- carbon (Fd-3m, #227), germanium-vacancy complex (Ge_C–v_C), in its lowest form at each charge: DD-r2SCAN trap level E_t − E_v (1−/2−) 2.90 eV, shift per unit pressure of the (-1/-2) defect level measured from the valence band edge, E_T − E_V 2 meV/GPa, shift per unit pressure of the (-1/-2) trap depth measured from the conduction band edge, E_C − E_T 3 meV/GPa
- Mn on Mo's site beside a vacancy of Se in free-standing monolayer 2H-MoSe2: r2SCAN+rVV10 (remark: such values missed their lab check) trap level E_t − E_v (1+/0) 0.10 eV, trap depth E_c − E_t (1+/0) 1.47 eV, vacuum-aligned ε(+1/0) -5.48 eV, trap level E_t − E_v (0/1−) 1.11 eV, trap depth E_c − E_t (0/1−) 0.46 eV, vacuum-aligned ε(0/-1) -4.47 eV